Computed values

| crystal | symmetry | method | result |
|---|---|---|---|
| (100)-oriented cubic Ta$_3$Sb surface | Pm-3n | r²SCAN | vacuum work function 3.85 eV |
| trigonal ordered YMg$_{0.5}$Zn$_{1.5}$ | P-3m1 | r²SCAN | heat of formation -0.36 eV per atom |
| SrCa(O2)2 | C2/m | r²SCAN | magnetization M 0.00 μB/atom |
| orthorhombic MgSrBaSb$_2$ | Cmc2$_1$ | QSGW with the vertex | quasiparticle band gap from QSGW including vertex corrections 1.44 eV; minimum vertical gap E$_g$,dir at the vertex-corrected QSGW level 1.67 eV |